formula, case, functional, remark, Gibbs energy barrier at 25 °C (largest rise from the reactants or any minimum reached first) [kJ/mol], "log10 of the Eyring rate per bond in s⁻¹ (25 °C, 1 mol/L of etchant)"
aqueous cleavage of the Si-O bond of SiF2-O in the ring SiF2O(SiH2O)4 (a cluster model of SiO2) by OH⁻, "3 additional explicit H₂O, etchant at 1 mol L⁻¹, associative reaction path", LC-ωPBE-D3(BJ)/SMD//B3LYP-D4, this method missed its lab check, 65.4, 1.3